Within SevenNet-l3i5 (machine-learned potential), Ca2ZrPbO6 (P4/mmm) is found to have a lowest zone-center optical phonon frequency (negative if imaginary) of -173.5 cm⁻¹. Within PBEsol, SnWTe8 (P422) is found to have a lowest zone-center optical phonon frequency (negative if imaginary) of 29.17 cm⁻¹. Within GFN1-xTB (tight binding), Ga3Al3P5Sb (P3m1) is found to have a lowest zone-center optical phonon frequency (negative if imaginary) of 26.86 cm⁻¹. Within PBEsol, cubic SrTiO3 (Pm-3m) is found to have a lowest zone-center optical phonon frequency (negative if imaginary) of -62.97 cm⁻¹. LiBO2 (#122) (uniaxial [001] strain of -1.5%, laterally clamped) was studied in PBEsol (remark: doubtful: the pseudopotential, basis or grid may have caused an error), where its lowest zone-center optical phonon frequency (negative if imaginary) equals 299.0 cm⁻¹. pyrite FeS2 was studied in MACE-MPA-0 (machine-learned potential), where its lowest zone-center optical phonon frequency (negative if imaginary) equals 188.8 cm⁻¹. Within PBEsol, CuAu-ordered In0.5Ga0.5Sb (#115) is found to have a lowest zone-center optical phonon frequency (negative if imaginary) of 41.79 cm⁻¹. Within PBEsol, ordered Si0.5Sn0.5 (#69) is found to have a lowest zone-center optical phonon frequency (negative if imaginary) of 38.56 cm⁻¹. YSc2N3 (#12) was studied in PET-OMat-S+D3(BJ) (machine-learned potential), where its lowest zone-center optical phonon frequency (negative if imaginary) equals 145.2 cm⁻¹. Cr3WSb4 (P2/m) was studied in MACE-MPA-0 (machine-learned potential) (remark: doubtful: it relaxed to a cell whose proportions differ from the given one's by over 8%), where its lowest zone-center optical phonon frequency (negative if imaginary) equals -66.76 cm⁻¹. Cd2SeTe (P3m1) was studied in PET-MAD-S 1.6 (machine-learned potential), where its lowest zone-center optical phonon frequency (negative if imaginary) equals 31.24 cm⁻¹. HfSiO4 (#65) (biaxial ε∥ = +1.2%, (001) plane) was studied in PET-MAD-S 1.6 (machine-learned potential), where its lowest zone-center optical phonon frequency (negative if imaginary) equals 157.6 cm⁻¹. YAu2Tl (#225) (at p = 0.5 GPa) was studied in PET-OMat-S (machine-learned potential), where its lowest zone-center optical phonon frequency (negative if imaginary) equals 58.36 cm⁻¹. Within Tersoff (force field), GaN (biaxial ε∥ = +1.5%, (11-20) plane) is found to have a lowest zone-center optical phonon frequency (negative if imaginary) of 154.3 cm⁻¹. A free-standing 2D crystal of As2Te3 (uniaxial ε = +1.5% along the shortest lattice translation) was studied in PET-MAD-S 1.6+D3(BJ) (machine-learned potential), where its lowest zone-center optical phonon frequency (negative if imaginary) equals 25.24 cm⁻¹. Within PET-OMat-S (machine-learned potential), VSiC2 (Pm) is found to have a lowest zone-center optical phonon frequency (negative if imaginary) of 89.68 cm⁻¹. Within PET-MAD-S 1.6+D3(BJ) (machine-learned potential), ScGaZnO4 (#160) (same cell size and shape as InGaZnO4) is found to have a lowest zone-center optical phonon frequency (negative if imaginary) of 104.0 cm⁻¹. ordered Ge0.75Si0.25 (#156) was studied in GFN1-xTB (tight binding), where its lowest zone-center optical phonon frequency (negative if imaginary) equals 46.01 cm⁻¹. Within PBEsol, hexagonal diamond Si (#194) (uniaxial [1-100] strain of +1%, laterally clamped) is found to have a lowest zone-center optical phonon frequency (negative if imaginary) of 95.02 cm⁻¹. Cs2ZnS2O6 (#166) was studied in PBEsol, where its lowest zone-center optical phonon frequency (negative if imaginary) equals 78.99 cm⁻¹. Within EAM (force field), CoPd2Ni (#25) is found to have a lowest zone-center optical phonon frequency (negative if imaginary) of 107.0 cm⁻¹. Pb2GeSSe2 (#71) was studied in MACE-MPA-0 (machine-learned potential), where its lowest zone-center optical phonon frequency (negative if imaginary) equals -131.5 cm⁻¹. TaSbO5 (#107) was studied in PET-OMAD-S (machine-learned potential), where its lowest zone-center optical phonon frequency (negative if imaginary) equals -138.1 cm⁻¹. YInN2 (#123) was studied in PET-OMAD-S (machine-learned potential), where its lowest zone-center optical phonon frequency (negative if imaginary) equals 118.5 cm⁻¹.